PBEsol on r2SCAN geometries predicts that vacancy-mediated migration of lithium in RhAl (Pm-3m) (substitutional on the Rh site, paired with V_Rh) (remark: the same calculation in r2SCAN missed its lab check; an upper bound) has an E_a for diffusion at constant c_v of 3.45 eV.